{"formula": "free-standing (100) slab of antipolar orthorhombic (Pbca) Hf0.5Zr0.5O2 with 6 cation layers", "case": "indices in the a, b, c = 10.0, 5.2, 5.1 Å setting, Hf/Zr alternating plane by plane, after adsorption of 2 HF per side per 27 Å² cell", "xc": "PBEsol on r2SCAN+rVV10 geometries", "remark": "not checked against measurements; the bare film is only metastable", "binding energy per adsorbed HF relative to the pristine film (negative for favorable binding) [eV]": -2.200}